First-principles data

SiGe4C3 (I-42m), +3% biaxial strain in the (100) plane by PET-MAD-S 1.6 (machine-learned potential) => average volume per atom 14.6 Å^3/atom
Mg3ZnCd2S4Se2 (P1) by r2SCAN meta-GGA => heat of formation -1.22 eV atom⁻¹
Nb (No. 223) by OFR2 => density of states within about 0.2 eV of the Fermi energy 1.461 states/eV per atom
Hf$_6$GeAs$_2$ (No. 189), ordered, space group P$\bar{6}$2m, 50% unlike pairs by r2SCAN meta-GGA => calculated band gap E$_g$ 0.00 eV